DFT results

When V3CAs (Cmcm) is calculated with r2SCAN, the elastic Debye temperature θD is 522.0 K.
We ran r2SCAN on PtCs2Sb2 (#63) and found that its elastic Debye temperature θD is 101.5 K.
We ran r2SCAN on AlPdLa (#12) and found that its elastic Debye temperature θD is 257.5 K.
When BaSi4O9 (#5) is calculated with HSE06, the elastic Debye temperature θD is 595.0 K.